Computed values

a slab model of the orthorhombic Pca21 ZrO2 (001) surface (free-standing, 12 cation layers) (c as the polar axis, 1×2 slab, 1 O²⁻ removed from the negative side and placed on the positive side in each 53 Å² cell) was studied in r2SCAN+rVV10 (remark: not checked against measurements), where its mean metal–ligand bond distance ⟨d⟩ in metal layer 7 numbered from the positive polar face equals 2.149 angstrom, its mean metal–ligand bond distance ⟨d⟩ in metal layer 8 numbered from the positive polar face equals 2.149 angstrom, its mean metal–ligand bond distance ⟨d⟩ in metal layer 9 numbered from the positive polar face equals 2.149 angstrom, its mean metal–ligand bond distance ⟨d⟩ in metal layer 10 numbered from the positive polar face equals 2.148 angstrom, its mean metal–ligand bond distance ⟨d⟩ in metal layer 11 numbered from the positive polar face equals 2.139 angstrom and its mean metal–ligand bond distance ⟨d⟩ in metal layer 12 numbered from the positive polar face equals 2.080 angstrom.